Computed values

Task: estimate the HSE06 result for a 2D sheet of MoWS4.
Answer: calculated minimum direct band gap 2.239 eV

Task: estimate the PET-OMAD-S (machine-learned potential) result for half-Heusler CoNbSb (No. 216) ((001) plane strained biaxially by +2.4%) (remark: without LO-TO splitting).
Answer: maximum zone-center phonon frequency (no LO-TO splitting) 213 1/cm